Formula	System	Theory	Remark	K_VRH [GPa]	Shear modulus (Voigt–Reuss–Hill average) [GPa]
La/Cl co-substituted polar orthorhombic Hf₀.₅Zr₀.₅O₂, La at 6.25% of the cation sublattice and Cl at 3.12% of the anion sublattice	cell and ions relaxed to zero stress, single Hf₁₅Zr₁₅La₂O₆₂Cl₂ SQS cell	GGA-PBEsol	not checked against measurements	190	95
Y/H co-substituted polar orthorhombic ZrO₂, Y at 3.12% of the cation sublattice and H at 1.56% of the anion sublattice	cell and ions relaxed to zero stress, single Zr₃₁YO₆₃H SQS cell	r²SCAN	not checked against measurements	203	104
vacancy-compensated Mg-doped Pca2₁ Hf₀.₂₅Zr₀.₇₅O₂, Mg on 6.25% of cation sites and vacancies on 3.12% of O sites	cell and ions relaxed to zero stress, single Zr₂₃Hf₇Mg₂O₆₂ SQS cell	r²SCAN	not checked against measurements	201	94
polar orthorhombic HfO₂ (space group Pca2_1) with 6.25% of the cations replaced by Sc and 6.25% by V	cell and ions relaxed to zero stress, single Hf₂₈Sc₂V₂O₆₄ SQS cell	HSE	not checked against measurements; uncertain, as one strain is very soft	170	86
t-phase HfO₂ (space group P42/nmc) with 6.25 cation% Y and 6.25 cation% V	cell and ions relaxed to zero stress, single Hf₂₈Y₂V₂O₆₄ SQS cell	r2SCAN+rVV10	not checked against measurements; the tetragonal cell is distorted, and is tetragonal only on average	205	52
polar orthorhombic Hf₀.₅Zr₀.₅O₂ (space group Pca2_1) with 9.38% of the cations replaced by Sc and 9.38% by V	cell and ions relaxed to zero stress, single Hf₁₃Zr₁₃Sc₃V₃O₆₄ SQS cell	r2SCAN+rVV10	not checked against measurements; uncertain, as one strain is very soft	164	68
Pca21 ZrO₂ with S replacing 1.56% of the anions	σ = 0, Zr₃₂O₆₃S supercell	r2SCAN+rVV10	not checked against measurements	206	106
monoclinic P21/c Hf₀.₂₅Zr₀.₇₅O₂ with 6.25% cation-site Ca doping and 3.12% of O sites vacant for charge compensation	cell and ions relaxed to zero stress, single Zr₂₃Hf₇Ca₂O₆₂ SQS cell	r2SCAN+rVV10	not checked against measurements	174	88